formula, space group, system, functional, remark, frequency of the lowest Γ-point optical mode (negative values denote imaginary frequencies) [cm⁻¹]
Au3Se4V, "P-43m, No. 215", "+1.5% biaxial strain parallel to (110), zero out-of-plane strain", PET-MAD-S 1.6 (machine-learned potential), -, 17.74
Rh9Ta2Zr, "P-3m1, No. 164", "under uniaxial strain of +2% in the [11-20] direction, other dimensions fixed", PET-OMat-S (machine-learned potential), -, 85.86
Au5Nb, "Cmmm, No. 65", uniaxial strain ε = -2.4% along [001], GGA-PBEsol, -, 54.70
HgMg3Se4, "R-3m, No. 166", -, r²SCAN, -, -34.75
Ag3Ti, "P63/mmc, No. 194", biaxially strained by +1% in the (0001) plane, r²SCAN, doubtful, -159.6
F6MnPb, "R-3, No. 148", -, MACE-MPA-0 (machine-learned potential), -, 75.87
HfAg2, P4/nmm, -, PET-OMat-S (machine-learned potential), -, 55.68
C2HgN2S2, "C2/m, No. 12", at 1.5 GPa, optPBE-vdW, -, 33.43